We ran HSE06 ΔSCF on r²SCAN+rVV10 geometries on a Si atom (in a molecule with no bond to the surface; bonded to 2 H and 2 N) of intact adsorbed SiH2(NEt2)2 on β-Si3N4(0001) surface with 6.0 NH2 and 6.0 NH groups per nm² (adsorbed at an areal density of 0.67/nm²) (remark: its lab check passed, but had no case like this) and found that its core-level Si 2p3/2 binding energy (from the vacuum level of the adsorbate-free surface, calibrated to one measured line) is 105.47 eV and its core-level Si 2p3/2 binding-energy shift (relative to the substrate's own line) is 0.79 eV.

We ran HSE06 ΔSCF on r²SCAN+rVV10 geometries on a surface Si atom (bonded to 3 Si, and to In of the adsorbate; 1.1 Å below the adsorbate-free surface's top heavy atom) beside reacted InMe3 (split into CH3In (on Si) and 2 × CH3 (on Si)) on bare 2×2 adatom–rest-atom reconstructed (111) face of Si (adsorbed at an areal density of 0.65/nm²) (remark: its lab check passed, but had no case like this; the real surface's full reconstruction is left out; other products may be lower) and found that its core-level Si 2p3/2 binding energy (from the vacuum level of the adsorbate-free surface, calibrated to one measured line) is 103.58 eV and its core-level Si 2p3/2 binding-energy shift (relative to the substrate's own line) is -0.52 eV.

When a surface Si atom (bonded to Si and 2 Ge, and to N of the adsorbate; 0.4 Å below the adsorbate-free surface's top heavy atom) beside intact adsorbed SiMe3(NMe2) on bare Si0.5Ge0.5(100) in the p(2×2) buckled-dimer reconstruction (adsorbed at an areal density of 0.82/nm²) is calculated with PBEsol ΔSCF on r²SCAN+rVV10 geometries (remark: its lab check passed, but had no case like this; one random arrangement of the alloy), the core-level Si 2p3/2 binding energy (from the vacuum level of the adsorbate-free surface, calibrated to one measured line) is 104.94 eV and the core-level Si 2p3/2 binding-energy shift (relative to the substrate's own line) is 0.64 eV.